First-principles data

AgAu3Hg2O8 (P-1, no. 2) by MACE-MPA-0 (machine-learned potential) → formation energy -0.3 eV/atom